Simulation summary

Compound, Space group, Method, Calculated band-gap energy [eV]
YUO4, I41/amd, DFT-HSE06, 2.62